First-principles data

NaMo(SO4)2 (P-3, No. 147) | r²SCAN+U | magnetic moment on the molybdenum atom 1.79 μB
HgTeO3 (P-1, No. 2) | r²SCAN | hydrostatic pressure coefficient of the energy gap -55.0 meV/GPa | theoretical band-gap deformation potential dE_g/d ln V 1.70 eV | theoretical direct band gap deformation potential ∂Eg,dir/∂ln V 0.40 eV | bulk modulus 30.9 GPa
Ba2ZrVO6 (I4/mmm) | r²SCAN+U | net magnetization 0.00 Bohr magnetons per atom
ZrCuGeAs (P4/nmm, No. 129) | r²SCAN | modulus of the copper nuclear quadrupole coupling e²Qq/h 4.12 MHz | highest pure quadrupole resonance frequency of copper 2.06 MHz | germanium electric field gradient (Vzz) 8.33 ×10²¹ V/m² | EFG asymmetry parameter η at the Ge site 0.00 | modulus of the germanium nuclear quadrupole coupling e²Qq/h 39.5 MHz | highest pure quadrupole resonance frequency of germanium 6.58 MHz
Ca2FeZnN (P4/mmm) | r²SCAN | unscreened Drude plasma energy 3.13 eV | smallest principal value of unscreened ħω_p 2.48 eV | lowest plasmon energy ħω_pl 12.75 eV | percentage of solar radiation absorbed by an opaque slab 51 % | fraction of daylight transmitted by a 10-nm-thick film 38 % | spectral extent of optical hyperbolicity 0.00 eV
La11Co4Ga9 (Cmmm, No. 65) | r²SCAN | E_form -0.44 eV/atom
CaIn2Bi3 (C2/c) | r²SCAN+rVV10 | ε2 at 3 eV excluding the intraband (Drude) term 10 | ε2 at 5 eV excluding the intraband (Drude) term 4.5
C4H3CuI2N2 (P21/c, No. 14) | r²SCAN+rVV10 | K/G 2.96 | speed of longitudinal sound waves 2.95 km/s | transverse elastic wave velocity vt 1.42 km/s | Debye sound velocity vD 1.60 km/s | θD 191 K | minimum lattice thermal conductivity 0.52 W/mK
filled skutterudite CeFe4Sb12 | r²SCAN | magnitude of ms(Ce) with SOC 1.16 μB
Y5P4S (I4/m, No. 87) | r²SCAN | (ρλ)_max (worst transport axis) 32.0 ×10⁻¹⁶ Ω m²
Ce2PuSb2N2 (C2/m) | r²SCAN | net magnetization 0.00 Bohr magnetons per atom
La2PtAu2 (C2/m, No. 12) | r²SCAN | per-atom electron population of the occupied Au(5d) states 9.6 | occupied Au 5d band centre relative to EF -4.87 eV
Y3GeTe2 (P-3m1, No. 164) | r²SCAN+rVV10 | shortest Y–Ge distance 2.88 Å | shortest Y–Te distance 3.07 Å
TiMnSi2 (Immm) | r²SCAN | mean net atomic charge of Ti from Bader analysis 1.37 e | mean net atomic charge of Mn from Bader analysis -0.17 e | mean net atomic charge of Si from Bader analysis -0.60 e
MgHf2Pd9 (P4/mmm, No. 123) | r²SCAN | N(EF) 0.41 per eV per atom
MgSnBi2 (I-42d) | r²SCAN+rVV10 | G-modulus 13.4 GPa | Young's modulus (Y) 35.7 GPa | Poisson ratio (ν) 0.33 | volumetric mass density 6.27 g/cm³ | bulk modulus 35.6 GPa | universal elastic anisotropy (AU) 0.82
Ag4P2S7 (C2/c, No. 15) | r²SCAN | C46 -3.1 GPa
Li2SmSbS4 (P2/m, No. 10) | r²SCAN | E_form -1.40 eV/atom
YAu8Al4 (I4/mmm, No. 139) | r²SCAN | N(EF) 0.36 per eV per atom
YbCuAl (P-62m, No. 189) | r²SCAN | reflectance at 450 nm 52 % | reflectance at 550 nm 54 % | reflectance at 633 nm 60 % | reflectance at 650 nm 60 %
LaAuCd2 (Cmcm, No. 63) | r²SCAN | unscreened Drude plasma energy 3.54 eV | smallest principal value of unscreened ħω_p 3.19 eV | lowest plasmon energy ħω_pl 8.81 eV | LSPR quality factor −ε′/ε″ (λ = 633 nm) 0.16 | percentage of solar radiation absorbed by an opaque slab 40 % | fraction of daylight transmitted by a 10-nm-thick film 21 %
TiSn2Se6 (C2/m) | r²SCAN+rVV10 | C44 21.5 GPa | C55 27.2 GPa | C66 23.8 GPa | C15 14.3 GPa | C25 8.2 GPa | C35 22.0 GPa
Ba6EuCl2F12 (P-6, No. 174) | r²SCAN | valence band edge splitting ΔEv between spin channels 5.46 eV | energy separation between the spin-up and spin-down conduction band minima 0.06 eV
Y5Ga2Bi2 (Cmce, No. 64) | r²SCAN+rVV10 | atomic volume 27.3 Å3/atom
Ni2AlO4 (Imma, No. 74) | r²SCAN+U | (ρλ)_max (worst transport axis) 86.7 ×10⁻¹⁶ Ω m² | spin polarization of the current -100 %
CsNpV2O8 (C2/m, No. 12) | r²SCAN+U | shortest V–O distance 1.61 Å | shortest Np–O distance 2.04 Å | shortest Cs–O distance 3.22 Å
Mg2NbGa4 (I4/mmm, No. 139) | r²SCAN | E_form -0.17 eV/atom
Ca2ThPuN4 (P2/m) | HSE | theoretical direct band gap 1.72 eV
Pd3AgS (Pma2, No. 28) | r²SCAN | per-atom electron population of the occupied Pd(4d) states 9.3 | occupied Pd 4d band centre relative to EF -2.74 eV | per-atom electron population of the occupied Ag(4d) states 9.9 | occupied Ag 4d band centre relative to EF -3.92 eV | per-atom electron population of the occupied S(3p) states 4.4 | occupied S 3p band centre relative to EF -5.79 eV
Cu5Al6 (Immm, No. 71) | r²SCAN | volumetric mass density 5.31 g/cm³
YCo4Sn4Ge2 (I-42m, No. 121) | r²SCAN | Curie point temperature 60 K | molecular-field ordering temperature 79 K | TCW 79 K | magnon bandwidth 153 meV
Nb3SeBr3Cl4 (P3m1, No. 156) | r²SCAN+rVV10 | energy above hull (E_hull) 3 meV per atom | atomization energy per atom 4.39 eV/atom | volumetric mass density 4.62 g/cm³